r2SCAN run on Mn2FeAl3 (C2/m) finished: maximum on-site magnetic moment = 3.19 μB, magnetization = 0.00 T, magnitude of the spin polarisation P at the Fermi energy = 0.00 %, energy gain of the FM state over the most stable alternative spin configuration = -32 meV per magnetic atom
HSE06 run on KCrZrS4 (P2/m) finished: calculated band gap = 1.9 eV
RPBE run on BaIn2(011) (Imma) finished: energy of nitrogen adsorption with the revised Perdew–Burke–Ernzerhof (RPBE) functional = 0.72 eV
r2SCAN run on Ti2Rh3Cu(10-12) (P-3m1) finished: work function = 4.1 eV
r2SCAN run on Sr23YZr4O32 (Cmmm) finished: G-modulus = 58 GPa, Young's modulus = 143 GPa
r2SCAN run on Rb4IrO4 (C2/m) finished: crystallographic density D_x = 5.15 g cm⁻³, E_compound − E_competing phases = -85 meV per atom, atomization energy per atom = 3.73 eV per atom
r2SCAN+U run on ZnCo7B16O32 (C2) finished: total magnetic moment per atom = 0.1 μB/atom
r2SCAN run on UTc2Ni (I4/mmm) finished: ΔE_f = 0.1 eV per atom
r2SCAN run on Ti3Ni4Si4 (Immm) finished: G-modulus = 114 GPa, Young's modulus = 284 GPa
PBEsol run on ordered V3Ge0.5Si0.5(321) (Pm-3) finished: surface energy = 2.8 J m⁻²
HSE06 run on Ag5SiO4 (Pnnm) finished: total magnetic moment per atom = 0.0 μB/atom
r2SCAN run on KMg2Au3 (Cmcm), neutral Mg vacancy finished: vacancy-induced Δμ_tot = 0.00 μB
LDA run on MnFe2Co3 (P4/mmm), compare: elements finished: LDA equilibrium volume = 10.67 Å³ per atom, LDA-calculated formation enthalpy ΔH_f at 0 K = 0.129 eV per atom, maximum local magnetic moment (LDA) = 2.68 μB
HSE06 run on Ag2HgGeSe2S2 (C2) finished: calculated direct band gap = 0.93 eV
rev-vdW-DF2 run on 1T-hafnium disulfide (P-3m1) finished: crystallographic density D_x = 6.08 g cm⁻³, E_compound − E_competing phases = -68 meV per atom; vs measured: density 6.03 g/cm³ (hexagonal, theoretical density)
r2SCAN run on rhombohedral antimony telluride(0001) finished: surface energy = 0.0 J m⁻²